Compound, System, Theory, Remark, Result
α-cristobalite SiO2(101) slab bearing 4.9 single silanols (≡Si-OH) per square nanometer of surface, "band of the twist of CH2 bonded to two C (one mode per cell) at the reacting site after the step O-H* + Si(nPr)Cl3 → O-Si(nPr)Cl2* + HCl, cell area 1.6 nm²", r2SCAN+rVV10, the product may have lower forms, fraction of the band's vibrational character from the assigned motion 71 %
"otherwise clean Si(001)-2×1, with its top layer of Ge", "reaction In(CH3)2* → InCH3* + CH3* (decomposition of an adsorbed fragment; the group's CH3 moves to a surface Ge atom that is three or more bonds from its site, and its In atom bonds to a surface Ge atom that is two bonds from its site) at the two atoms of one dimer (Ge-In(CH3)2 and Ge-CH3), 2.36 nm² cell", HSE06-D3(BJ)//r2SCAN+rVV10, "r2SCAN+rVV10 missed its lab check on barriers; a state with two lone dangling bonds may have a lower, spin-polarized form", activation energy 0.16 eV
wurtzite-structure AlN with 16.7% of its cation sites occupied by Dy, "zero stress, single Al40Dy8N48 SQS, homogeneous polarization switching via the nonpolar h-BN-like phase", PBEsol, not checked against measurements, ΔEsw (switching barrier) 203.9 meV per formula unit; energy difference between the reversed and initial states at fixed dopant positions 4.9 meV per formula unit; switched charge density along c divided by two (Ps) 119.9 μC/cm²
Cl_Mo defect 2.5 Å below the Mo(111) surface, -, BEEF-vdW on rescaled rev-vdW-DF2 geometries, the same calculation in rev-vdW-DF2 missed its lab check on pure metals, "substitution energy ΔE_sub (Cl source: HCl gas minus 0.5 H2, Mo sink: solid Mo) 4.38 eV; segregation energy E_seg with respect to the same type of site at a depth of 5.2 Å (negative if this site is favoured) 0.07 eV"
"Si nitride Si-N bond cleavage by F⁻ (Si(NHSiH3)3-NH2 cluster, water as solvent)", "3 additional explicit water molecules, 1 M etchant, associative mechanism", ωB97M-V/SMD//B3LYP-D4, this method missed its lab check; ωB97M-V's Si-N barriers are far below those from measured etch rates, Δ‡G at 25 °C (greatest increase from the reactants or any preceding local minimum) 59.9 kJ mol⁻¹; decadic logarithm of the Eyring–Polanyi rate per bond in s⁻¹ at 25 °C with etchant at 1 mol dm⁻³ 2.3; log_10 of the per-bond second-order Eyring rate constant (M⁻¹ s⁻¹) at 25 °C in the dilute limit 2.3
Cl on O's site in amorphous Ga2O3, "at an O site originally bonded to Ga at 1.86 Å, Ga at 1.94 Å, Ga at 2.05 Å, Ga at 2.08 Å, Fermi level at the conduction band minimum, against ½Cl2 and ½O2", HSE06, a learned potential made the glass; not checked against measurements; one site in one model; includes a lasting rearrangement of the glass; a lower form of another sort isn't counted, formation energy of the defect in the +1 charge state 3.21 eV
amorphous InGaZnO4, "O atom (bonded to 2 In and 1 Ga; 3.27 Å from the defect) at an O vacancy (charge 0; the missing O was bonded to 1 In, 1 Ga and 2 Zn; nearest metals Ga at 1.5 Å, Zn at 1.7 Å, In at 2.3 Å, Zn at 2.6 Å and Zn at 3.3 Å)", HSE06 on r2SCAN geometries, such values missed their lab check; a learned potential made the glass, ¹⁷O NMR quadrupolar coupling parameter C_Q 4.69 MHz
an isolated pair of neutral Li and Be atoms, "lowest electronic state found, the interaction energy over the bare nuclei's repulsion", scalar-relativistic r2SCAN, not checked against measurements, screening function at r = 2 Å -0.000270; screening function at r = 2.2 Å -0.00531